First-principles data

* P diffusion along the coincidence interface of Cu(111) with bcc Ta(110), matched at 14:10 surface cells, rotated by 10.2°, Ta strained by 3.1% and -2.7%: RPBE (remark: the same calculation in r2SCAN missed its lab check; an idealized interface) segregation energy, E_seg, with respect to the most stable bulk site in Cu (negative for attraction) -1.22 eV
* gas-phase oxidative addition Rh(MeCp) + HBr → RhH(MeCp)Br: CCSD(T)//ωB97X-D3(BJ) (remark: the same calculation in ωB97M-V missed its lab check on transition metals' reaction enthalpies) enthalpy change of the reaction at 298 K -247.0 kJ mol⁻¹
* inward diffusion of Cl at the Mo/Si-terminated tetragonal MoSi2(110) surface, 1.9 Cl atoms/nm², from its most stable site on the surface to that 2.15 to 4.3 Å deep: RPBE + harmonic transition-state theory on rescaled rev-vdW-DF2 geometries and vibrations (remark: not checked against measurements; a lower route may have been missed; the saddle leads to a state with a displaced host atom) base-10 logarithm of the rate constant in s⁻¹ at 200 °C -92.9, base-10 logarithm of the rate constant in s⁻¹ at 300 °C -74.7, base-10 logarithm of the rate constant in s⁻¹ at 400 °C -61.9
* IrCl3 adsorbed on Si-terminated IrSi(011) (axes b < a < c) precovered with 7.6 CH3 per nm², 1.57 nm² cell: RPBE//rev-vdW-DF2 (remark: the same calculation in rev-vdW-DF2 missed its lab check on clean surfaces; the layer rearranges into a higher form than its reference, and a lower one may exist; it may split as it lands; a bond is so stretched that an adsorbate may be little more than its pieces; an adsorbed state may be short-lived) weakening of adsorption relative to the clean surface (positive if weaker) 3.45 eV
* reaction Ti(N(CH3)2)3Cp(g) + 25/8 SiH2I2(g) → TiSi(s) + SiI4(g) + 3 CH3NCH2(g) + 5/2 C2H4(g) + 9/8 SiI2(g) + 17/8 H2(g): ωB97M-V with measured sublimation enthalpies and rev-vdW-DF2's formation energy of the solid (remark: this method missed its lab check) enthalpy change of the reaction at 298 K 4.71 eV
* gaseous InMe2(OSiMe3), name: dimethyl(trimethylsiloxo)indium: G0W0@ωB97X-D3(BJ)//ωB97X-D3(BJ) (remark: not checked against measurements) EB of occupied level 8 (numbered from the HOMO, degenerate levels grouped) 14.1 eV, EB of occupied level 9 (numbered from the HOMO, degenerate levels grouped) 14.3 eV, EB of occupied level 10 (numbered from the HOMO, degenerate levels grouped) 15.5 eV, EB of occupied level 11 (numbered from the HOMO, degenerate levels grouped) 21.7 eV, EB of occupied level 12 (numbered from the HOMO, degenerate levels grouped) 21.8 eV, EB of occupied level 13 (numbered from the HOMO, degenerate levels grouped) 22.5 eV
* amorphous indium gallium zinc oxide with an atomic ratio of In:Ga:Zn = 5:1:3, O atom (bonded to 2 In and 1 Zn at 1.95 to 2.12 Å), defect-free, quenched sample 6: LAK on r²SCAN geometries (remark: such values missed their lab check; a learned potential made the glass) ¹⁷O C_Q 4.27 MHz
* SiC (space group P6₃mc), scandium on the silicon sublattice at the Si core of a basal 90° Shockley partial, 4H polytype, Burgers vector 1/3⟨1-100⟩, line along ⟨11-20⟩, glide plane (0001), core structure: glide set, with the double-period reconstruction, one defect per 12.3 Å of line: r²SCAN (remark: this method missed its lab check in Si) defect–dislocation binding energy at EF = EV + 0.48 eV, positive for attraction 2.83 eV, defect–dislocation binding energy at EF = EV + 2.4 eV, positive for attraction 1.48 eV